Calculated properties

Compound, Space group, System, Method, Remark, Result
IrAl, "Pm-3m, No. 221", "free-standing wire, 0.57 nm across and running along [110],, 8 atoms per unit cell, composition Al4Ir4, T = 300 K, transport along the wire axis", PBEsol on rescaled r2SCAN geometries, "not checked against measurements; gapped, so only thermal carriers conduct and the value is very unsure", ballistic conductance 0.127 G₀; Sharvin conductance per unit cross section GSh/A 0.0388 ×10¹⁵ S/m²; per-area ballistic conductance ratio (G/A)/(G/A)_bulk 0.121; ratio of electrical conductivity to that of the bulk for a common constant relaxation time 0.0279
"W-doped InGaZnO4 (R3m, 11.1% of Zn sites substituted, 1.4×10²¹ cm⁻³)", -, "Ga and Zn ordered into separate layers, periodic C1h impurity centers in the neutral charge state, lattice vectors from r2SCAN before doping, SOC off", HSE06 on r2SCAN geometries, not checked against measurements, cell volume times rms matrix element of the dopant potential between conduction states separated by 0.73 Å⁻¹ and lying 1.51 eV from the band edge 20 eV Å³
W_2 cluster on a 1T-PtSe2 monolayer, -, "most stable configuration found, no reaction with the surface", PBEsol, the same calculation in r2SCAN+rVV10 missed its lab check; includes a reaction with the surface; rests on an intact structure that is metastable against reacting with the surface; the flat form isn't level, "−E_form per atom of the adsorbed cluster, relative to isolated adatoms (positive = stable) -2.97 eV; energy to remove one atom from the cluster as an isolated adatom -5.94 eV"
a-SiO2 surface with OH coverage of 4.1 nm⁻², -, "etch step (*O)2SiF2 + NH3(g) → (*O)SiF2(NH2) + *OH (NH3 breaking the Si-O back bond; once the site has reacted with 1 HF), attack on the 1.59 Å bond of the Si with pre-reaction bonds to F (1.57, 1.58 Å) and O (1.59, 1.61 Å), in a cell of 1.45 nm²", HSE06-D3(BJ)//r2SCAN+rVV10 with a ωB97M-V cluster correction, "not checked against measurements; one patch of a glass that a learned potential made; one site of one small amorphous model; the surface is metastable, as it has a lower form", adsorption energy of the pre-reaction complex (negative if exothermic) -0.79 eV
CuAl2, "I4/mcm, No. 140", "Mg diffusion by exchange with a vacancy, at an Al lattice site with a paired Al vacancy, rich limits bounded by the pure elements or by spontaneously forming vacancies, no competing compounds included", RPBE on r2SCAN geometries, the same calculation in r2SCAN missed its lab check; an upper bound; diffusion in real samples may be far faster, "activation energy of diffusion with equilibrium vacancies, Cu-rich 1.55 eV; activation energy of diffusion with equilibrium vacancies, Al-rich 1.77 eV"
amorphous InGaZnO4 with 6.9 OH per nm², -, "N atom (bonded to 2 H and N, and to Ga of the surface; donating 2 H bonds to O) of intact adsorbed N2H4, coverage 0.86 per nm²", HSE06 ΔSCF on r2SCAN+rVV10 geometries, "its lab check passed, but had no case like this; one small patch, and a learned potential made the glass; the surface is metastable, as it has a lower form", nitrogen 1s ionisation energy referred to the adsorbate-free surface's vacuum level after calibration against a single measured line 405.22 eV
adsorbed H2 on bare Pt(111), -, "adsorbed without dissociation, 0.94/nm²", r2SCAN+rVV10, "at best metastable, as a reacted form is lower in r2SCAN+rVV10", minimum nonbonded H(ads)···Pt(surf) distance 2.53 Å; maximum adsorption-induced H–H bond length change 0.009 Å
dissociation of adsorbed CCHCHC(C)O into adsorbed CCHCHCC and O on Ir(211), -, -, harmonic transition-state theory on optB88-vdW//rev-vdW-DF2, "the same calculation in rev-vdW-DF2 missed its lab check on barriers; the barrier may be far too high, as the path may not begin at the reactant's lowest pose", "lg(k_fwd/s⁻¹) at 200 °C -1.3; lg(k_fwd/s⁻¹) at 300 °C 1.3; lg(k_fwd/s⁻¹) at 400 °C 3.1; log10 of the reverse rate constant in s⁻¹ at 300 °C, per site at unit coverages -1.1"
"Ru (0001), bare", -, "reaction HfCl4 → HfCl3* + Cl* at a full inhibitor layer of acetic acid (bound by AcOH → C2H3O2* + ½ H2; 7.6 per nm²), less one molecule per cell,, 1.57 nm² periodic slab, gas held at 10 Pa", transition-state theory on optB88-vdW//r2SCAN+rVV10, "not checked against measurements; the inhibitors move aside, over an unknown barrier; with estimated vibrations", "log10 k_fwd (k_fwd in s⁻¹, adsorbed reactant) at 250 °C 4.2"
amorphous HfF4, -, "reaction Hf* + 4 F* + H2(g) → Hf vacancy + HfHF3(g) + HF(g) at a top Hf atom (originally bonded to 6 F), 1.39 nm² cell", r2SCAN+rVV10, this method missed its lab check on which materials etch; one site of one small amorphous model, overall reaction energy per removed atom 5.15 eV
"bare, unpassivated (-111) surface of the monoclinic polymorph of ZrO2", -, "surface Zr atom (bonded to 6 O, and to S of the adsorbate; 1.3 Å below the adsorbate-free surface's top heavy atom) beside reacted H2S (split into SH (on Zr) and H (on O)), adsorbate coverage of 0.75 per nm²", r2SCAN ΔSCF on r2SCAN+rVV10 geometries, "its lab check passed, but had no case like this; other products may be lower; less sure for a transition metal in a compound", Zr 3d5/2 binding energy shift relative to the substrate peak -0.18 eV; initial-state component of the Zr 3d5/2 binding energy shift with respect to the substrate line -0.13 eV; ΔBE_final(Zr 3d5/2) vs. substrate peak -0.05 eV
beta-Si3N4 (0001) with 6.0 OH and 6.0 NH groups per nm², -, "reaction N-H* + Hf(NMe2)4 → N-Hf(NMe2)3* + HNMe2 (Hf(NMe2)4 = tetrakis(dimethylamido)hafnium) at a full inhibitor layer of bis(dimethylamino)dimethylsilane (bound by SiMe2(NMe2)2 + H* → SiC4H12N* + C2H7N; 2.0 per nm²), less one molecule per cell,, A = 1.50 nm² per cell", HSE06-D3(BJ)//r2SCAN+rVV10, not checked against measurements; other bonds change too; the slab has a lower form, "ΔE_rxn (separated reactants → adsorbed products) 0.08 eV; reaction energy including product desorption, relative to the separated reactants -0.50 eV"